## TlTaO4 (space group P2/c, no. 13)
DFT-r2SCAN results
mean distance from the Tl site to its 6 nearest neighbours: 2.265 Å

## Tl2YBiS4 (space group P2/m, no. 10)
DFT-r2SCAN results
mean distance from the Tl site to its 6 nearest neighbours: 3.229 Å

## TlRbK2Cl4 (space group P2/m, no. 10)
DFT-HSE06 results
mean distance from the Tl site to its 6 nearest neighbours: 3.268 Å

## Tl4Ga4SeSTe6 (space group Pm, no. 6)
DFT-PBEsol results
mean distance from the Tl site to its 6 nearest neighbours: 3.256 Å

## TlSiTe3 (space group C2/m, no. 12)
r2SCAN+D3(BJ) results
mean distance from the Tl site to its 6 nearest neighbours: 3.098 Å

## TlGaCl6 (space group C2, no. 5)
HSE06+D3 results
mean distance from the Tl site to its 6 nearest neighbours: 2.590 Å